Simulation summary

| compound | symmetry | case | theory | remark | result |
|---|---|---|---|---|---|
| Co2Ni | Immm | - | r2SCAN | - | average volume per atom 10.6 Å^3/atom |
| Ca$_{4}$PdO$_{6}$ | R$\bar{3}$c | - | r2SCAN | - | bulk modulus K 120 GPa |
| V4MnFe3 | P4/mmm | (101) surface | r2SCAN | - | workfunction 3.57 eV |
| Mn$_{3}$RuN | Pm$\bar{3}$m | - | r2SCAN | - | bulk modulus K 160 GPa |
| Ni$_{2}$CrO$_{5}$ | I4$_{1}$/amd | - | HSE06 | - | HSE06 mean altermagnetic band splitting 0.064 eV |
| Ba$_{3}$CS | C2 | - | r2SCAN | the magnetic order is undecided | net spin moment 0.07 μB per atom |
| FeScSb$_{2}$O$_{6}$ | P$\bar{1}$ | - | r2SCAN+U+rVV10 | - | maximum local magnetic moment 3.42 Bohr magnetons; magnetization 0.00 T; energy of the lowest non-ferromagnetic order relative to the ferromagnetic state -15 meV per magnetic atom |
| KYO$_{2}$ | R$\bar{3}$m | - | r2SCAN+rVV10 | - | average volume per atom 15.8 Å^3/atom |